Computed values

- VNbAs4 in Cm, (010) surface, film 5.0 angstroms in thickness: DFT (PBE) mean nearest-neighbour (NN) spacing 2.519 Å, film thickness measured between the outermost atomic centers 3.793 Å, shortest interatomic contact 2.234 Å